Simulation summary

Calculations on TiSi2 (space group Fddd, no. 70) (0.2 at.% excess Si, with a the shortest axis and c the longest) with RPBE + transition-state theory with r2SCAN vibrations (remark: the same calculation in r2SCAN missed its lab check on diffusion in compounds; leaves out a mechanism that could be faster; a lower path may exist) yield an E_a of the net-transport (non-tracer) diffusivity of Si along b at 300 °C of 1.70 eV, a base-10 logarithm of the net-transport diffusion coefficient of silicon along [010], as distinct from its tracer value, in cm²/s at 100 °C of -25.7, a base-10 logarithm of the net-transport diffusion coefficient of silicon along [010], as distinct from its tracer value, in cm²/s at 300 °C of -17.7 and a base-10 logarithm of the net-transport diffusion coefficient of silicon along [010], as distinct from its tracer value, in cm²/s at 400 °C of -15.5. With LDA, we obtain for ZrO2 (polar orthorhombic, Pca2_1) co-doped with Gd on 6.25% and Ti on 3.12% of cation sites, with charge-compensating vacancies on 1.56% of the O sublattice (stress-free, one quasi-random Zr29Gd2TiO63 cell) (remark: not checked against measurements) an a lattice parameter of 5.210 Å, a lattice parameter b of 5.042 Å and a unit-cell dimension along the c axis of 5.060 Å. Calculations on a surface Co atom (bonded to 9 Co, and to O of the adsorbate; 0.1 Å above the adsorbate-free surface's top heavy atom; one of 9 alike) beside reacted O3 (split into 3 × O (on Co)) on bare Co(0001) (coverage 1.19 per nm²) with RPBE ΔSCF on r2SCAN+rVV10 geometries (remark: other products may be lower; about the mean of a spin-split line) yield a Co 2p3/2 core-level shift with respect to the substrate line of 0.03 eV. Calculations on the gas-phase ionizing electron–SnOBr2 collision yielding Br + SnOBr⁺ + 2e with the ion in a rearranged structure with CCSD(T)//ωB97X-D3(BJ) (remark: not checked against measurements) yield a thermodynamic threshold (T = 0 K) of 10.66 eV. Calculations on a 3-atom Au cluster on Ru(0001), with a full layer of H in fcc hollows (lowest heaped or upright form) with r2SCAN+rVV10 yield a minimum intra-cluster Au-Au bond length of 2.60 Å, a minimum distance to surface H atoms of 1.92 Å, a Σq_Bader over the cluster atoms of -0.13 e, a μ_spin(cluster), Hirshfeld of 0.0 μB and an E_adh (vs. isolated cluster at its as-adsorbed geometry, positive if bound) of 4.35 eV. Calculations on TaN-capped hcp Ru(0001) with a thin, melt-quenched cap (layer of 43 atoms per nm², mean of 2 samples, 101 Å² surface cell) with r2SCAN (remark: a learned potential made the layer) yield a mean Ru-N nearest-neighbour distance for bonds between added atoms and the substrate of 2.21 Å and a mean Ru-Ta nearest-neighbour distance for bonds between added atoms and the substrate of 2.87 Å. With r2SCAN, we obtain for an O atom (bonded to 2 Ga and 1 Zn; 3.23 Å from the defect) at interstitial H (charge +1; as a hydroxyl; nearest metals Zn at 2.6 Å, In at 2.6 Å, In at 2.7 Å, Ga at 3.3 Å and Ga at 3.6 Å) in low-density amorphous structure of InGaZnO4 at 4.75 grams per cubic centimetre (remark: not checked against measurements; a learned potential made the glass; includes a lasting rearrangement of the glass; without the cell's charged background, about 0.2 eV higher per unit of positive charge; with the core hole its sign may differ) an initial-state oxygen 1s core-electron binding energy minus its mean value in the film without defects of -0.22 eV and an initial-state contribution to the O 1s binding energy shift, referenced to the same atom with no defect present of 0.17 eV. With r2SCAN-D4//PBE0-D3(BJ), we obtain for the gas-phase reaction AlMe2(OEt) → AlMe2(OH) + C2H4 (remark: not checked against measurements) a reaction enthalpy at 298 K of 58.2 kJ mol⁻¹. Calculations on the gas-phase dissociation ZnEt2(AsH3) → ZnEt(AsH3) + C2H5 with r2SCAN-D4//ωB97X-D3(BJ) (remark: not checked against measurements) yield a bond dissociation energy at 0 K of 2.56 eV. With PBEsol on r2SCAN+rVV10 geometries, we obtain for the perovskite phase of SrTiO3 ((001) film at 0% biaxial strain, space group Cc, pseudocubic axes a ≤ b) (remark: not checked against measurements; its symmetry isn't settled) a mean Born dynamical charge of oxygen in the a direction of -3.22 e, a site-averaged b-axis Born effective charge of oxygen of -3.22 e and a mean Born effective charge Z*_cc of O of -3.23 e. Calculations on gaseous IrF3Cl (name: chlorotrifluoroiridium) with ωB97X-D3(BJ) yield a zero-point energy of 0.219 eV, a lowest harmonic vibrational frequency of 90 cm⁻¹ and a maximum harmonic vibrational wavenumber of 719 cm⁻¹. Calculations on the reaction O-H* + AlMe2(OiPr) → O-AlMe2* + iPrOH (AlMe2(OiPr) = isopropoxodimethylaluminium) on amorphous Al2O3 surface with an OH density of 7.2 nm⁻² (1.11 nm² cell) with optB88-vdW//r2SCAN+rVV10 (remark: r2SCAN+rVV10 missed its lab check on barriers; an unconfirmed saddle; includes a surface proton's move; one patch of a glass that a learned potential made; the slab has a lower form) yield an activation barrier relative to the adsorbed state of 0.18 eV. Calculations on acid hydrolysis of the Si–N bond of Si(OH)2-NH in the Si(OH)2NH(SiH2NH)2 ring (silicon nitride cluster model) with H3O⁺ in aqueous solution (3 further explicit waters, etchant at 1 mol/L, a second alternative to the lowest path found, associative path) with ωB97M-V/C-PCM//B3LYP-D4 (remark: this method missed its lab check; ωB97M-V's Si-N barriers are far below those from measured etch rates) yield a Δ‡G at 25 °C (greatest increase from the reactants or any preceding local minimum) of 42.0 kJ mol⁻¹. Calculations on a C atom (in a molecule with no bond to the surface; bonded to 3 H and C; one of 2 alike) of intact adsorbed iPrOH on silanol-terminated SiO2 (α-cristobalite, (101) face) with 4.9 single ≡Si–OH sites per nm² (coverage 0.61 per nm²) with r2SCAN ΔSCF on r2SCAN+rVV10 geometries (remark: not checked against measurements) yield a core-level C 1s binding-energy shift (relative to C bonded to 3 H and C in gaseous iPrOH) of 0.15 eV, an initial-state part of the C 1s shift (relative to C bonded to 3 H and C in gaseous iPrOH) of 0.80 eV and a final-state (screening) part of the C 1s shift (relative to C bonded to 3 H and C in gaseous iPrOH) of -0.65 eV. With LC-ωPBE-D3(BJ)/SMD//B3LYP-D4, we obtain for the Ge–Si bond-breaking reaction of the SiGe model cluster Ge(SiH3)(OH)2-SiH3 with HO2⁻ (O–O bond retained) in water (3 further explicit waters, etchant at 1 mol/L, associative path) (remark: this method missed its lab check) a G(reactant complex) − G(separated reactants) at 25 °C of 8.6 kJ mol⁻¹, a ΔG of the adduct intermediate with respect to the separate reactants at 25 °C of 20.5 kJ mol⁻¹, a ΔG(TS2, Ge–Si cleavage + H transfer) vs. separated reactants at 25 °C of 101.4 kJ mol⁻¹ and a G(product complex) − G(separated reactants) at 25 °C of -6.0 kJ mol⁻¹. With PW6B95-D3(BJ)//ωB97X-D3(BJ), we obtain for the gas-phase reaction HfI4 + SiH3OH → Hf(OSiH3)I3 + HI (second reactant: a molecular model of a lone silanol, in its smallest model; surface modeled: silica) (remark: not checked against measurements) an enthalpy of reaction at 298 K of -27.3 kJ mol⁻¹.